Calculated properties

When the F interstitial neighboring a Cl substitutional on C (F_i–Cl_C) in 4H-SiC [No. 186] (on the hexagonal site of C, net spin 0 μB at charge 0 and 1 μB at charge -1, in a metastable form at charge 0) is calculated with r²SCAN (remark: a lower electronic state was found; such values missed their lab check), the free-to-bound emission linewidth at 0 K (hole capture in charge state -1) is 0.34 eV.